Simulation summary

PtTe (space group R-3m, rhombohedral), ultrathin sheet, thickness of 3 layers | r2SCAN meta-GGA | work function: 4.73 eV